DFT (r2SCAN) gives an O atom (bonded to 1 In, 1 Ga and 1 Zn; 3.88 Å from the defect) at interstitial H (charge -1; as a hydroxyl; nearest metals In at 2.6 Å, Zn at 2.6 Å, Ga at 3.0 Å, Ga at 3.0 Å and Ga at 3.1 Å) in low-density non-crystalline InGaZnO4 (mass density 5.24 g/cm³) (remark: such values missed their lab check; a learned potential made the glass; metals trap two of the electrons, and in HSE06 such forms are almost never as stable as charge +1) a C_Q (e²qQ/h) of ¹⁷O of -3.88 MHz and an EFG asymmetry parameter η of 0.66.